{"formula": "protonolysis reaction RuCl4 + CH3CH(CH3)OH → Ru(CH3CH(CH3)O)Cl3 + HCl in the gas phase", "xc": "ωB97X-D3(BJ)", "remark": "a ground state's spin is unsure", "first reactant's reacting Ru–Cl bond length [Å]": 2.16, "MBO of the reacting Ru–Cl bond in reactant 1": 1.10, "Hirshfeld charge of Ru in the first reactant [e]": 0.51}
{"formula": "product complex for the gas-phase ligand-exchange reaction RuHCl3 + AlH3 → RuH2Cl2 + AlH2Cl", "case": "singlet state", "xc": "ωB97X-D3(BJ)", "interatomic distance R(Ru-Cl) for the bond cleaved during the reaction [Å]": 3.71, "MBO of the Ru–Cl bond that breaks in the reaction": 0.03, "interatomic distance R(Al-H) for the bond cleaved during the reaction [Å]": 2.68, "MBO of the Al–H bond that breaks in the reaction": 0.00, "Ru-H internuclear distance for the bond formed in going from reactants to products [Å]": 1.54, "Mayer bond order of the Ru–H bond formed in the reaction": 0.96}